{"compound": "orthorhombic vanadium tungsten nitride (VWN2)", "space_group": "Imm2", "system": "(100) slab, 7.1 Å thick layer", "method": "r²SCAN", "remark": "doubtful: it includes the strain energy of another functional's geometry", "surface energy per unit area [J/m²]": 2.88}
{"compound": "brannerite CdV2O6", "system": "(010) slab, 5.3 Å thick layer", "method": "vdW-DF-C09", "remark": "doubtful: it includes the strain energy of another functional's geometry", "surface energy per unit area [J/m²]": 0.92}
{"compound": "trigonal hafnium tungsten carbide (HfWC)", "space_group": "P3m1", "system": "(11-20) slab, 6.2 Å thick layer", "method": "PBEsol", "surface energy per unit area [J/m²]": 3.27}
{"compound": "tetragonal hafnium tantalum boride (HfTaB2)", "space_group": "P4/mmm", "system": "(110) slab, 9.3 Å thick layer", "method": "PET-OMAD-S (machine-learned potential)", "surface energy per unit area [J/m²]": 2.12}
{"compound": "rhombohedral magnesium zinc sulfide (MgZnS2)", "space_group": "R3m", "system": "(11-20) slab, 5.8 Å thick layer", "method": "PET-OMAD-S (machine-learned potential)", "surface energy per unit area [J/m²]": 0.57}
{"compound": "orthorhombic Ta2AsP", "space_group": "Imm2", "system": "(100) slab, 5.0 Å thick layer", "method": "PET-OMat-S (machine-learned potential)", "surface energy per unit area [J/m²]": 2.32}
{"compound": "trigonal AuCuSnBi intermetallic", "space_group": "P3m1", "system": "(11-20) slab, 8.9 Å thick layer", "method": "PBE", "surface energy per unit area [J/m²]": 0.54}
{"compound": "Ag", "system": "(110) slab, 8.5 Å thick layer", "method": "LDA", "surface energy per unit area [J/m²]": 1.38, "measured": "Ag (Fm-3m): mean surface energy 1.14 J/m²"}
{"compound": "ZrV2CN2", "space_group": "P3m1", "system": "(11-20) surface, 9.1 Å film", "method": "PW91", "remark": "doubtful: it includes the strain energy of another functional's geometry", "surface energy per unit area [J/m²]": 2.13}
{"compound": "tetragonal lanthanum aluminum oxide (LaAlO3)", "space_group": "I4/mcm", "system": "(100) slab, 10.8 Å thick layer", "method": "PET-OMat-S+D3(BJ) (machine-learned potential)", "surface energy per unit area [J/m²]": 1.65}
{"compound": "C40 TaSi2", "space_group": "P6422", "system": "(0001) slab, 4.4 Å thick layer", "method": "LDA", "remark": "doubtful: it includes the strain energy of another functional's geometry", "surface energy per unit area [J/m²]": 2.48}
{"compound": "orthorhombic CoPtGeSi", "space_group": "Pmn21", "system": "(100) slab, 8.7 Å thick layer", "method": "PBEsol", "surface energy per unit area [J/m²]": 2.02}
{"compound": "cubic NiSbSe", "space_group": "P213", "system": "(001) slab, 12.1 Å thick layer", "method": "PBE", "remark": "doubtful: it includes the strain energy of another functional's geometry", "surface energy per unit area [J/m²]": 0.42}
{"compound": "tetragonal protactinium antimonide (PaSb2)", "space_group": "P4/nmm", "system": "(100) slab, 8.6 Å thick layer", "method": "r²SCAN", "surface energy per unit area [J/m²]": 0.98}
{"compound": "cubic CoCuAl intermetallic", "space_group": "F-43m", "system": "(110) slab, 9.8 Å thick layer", "method": "PBE", "remark": "doubtful: the cells may differ in a second way, such as a distortion that only some of them made, so their differences needn't come from the stated change", "surface energy per unit area [J/m²]": 0.39}
{"compound": "hübnerite (MnWO4)", "system": "(001) slab, 7.5 Å thick layer", "method": "MACE-MPA-0 (machine-learned potential)", "surface energy per unit area [J/m²]": 1.06}
{"compound": "Sc2CN", "space_group": "P4/mmm", "system": "(110) surface, 11.5 Å film", "method": "PBE", "surface energy per unit area [J/m²]": 1.22}
{"compound": "Al", "space_group": "Fm-3m", "system": "(001) surface, 16.1 Å film", "method": "PET-OMat-S (machine-learned potential)", "surface energy per unit area [J/m²]": 0.90, "measured": "Al (Fm-3m): mean surface energy 1.08 J/m² (polycrystal)"}
{"compound": "monoclinic TiGeSi", "space_group": "C2/c", "system": "(001) slab, 10.9 Å thick layer", "method": "PET-MAD-S 1.6 (machine-learned potential)", "surface energy per unit area [J/m²]": 1.68}
{"compound": "epsilon-TaN", "space_group": "P-62m", "system": "(10-10) slab, 12.1 Å thick layer", "method": "PET-OMat-S (machine-learned potential)", "surface energy per unit area [J/m²]": 2.12}
{"compound": "monoclinic LiSbSe2", "space_group": "P21/m", "system": "(010) slab, 8.6 Å thick layer", "method": "revPBE+D3(BJ)", "remark": "doubtful: it includes the strain energy of another functional's geometry", "surface energy per unit area [J/m²]": 0.45}
{"compound": "ScCu2InO4", "space_group": "P-3m1", "system": "(11-20) surface, 6.4 Å film", "method": "WC", "remark": "doubtful: it includes the strain energy of another functional's geometry", "surface energy per unit area [J/m²]": 1.09}
{"compound": "delta-AuSn", "system": "(10-10) slab, 7.6 Å thick layer", "method": "PET-MAD-S 1.6 (machine-learned potential)", "surface energy per unit area [J/m²]": 0.67}
{"compound": "alpha-cristobalite GaPO4", "system": "(110) slab, 9.7 Å thick layer", "method": "PBE", "remark": "doubtful: it includes the strain energy of another functional's geometry", "surface energy per unit area [J/m²]": 0.63}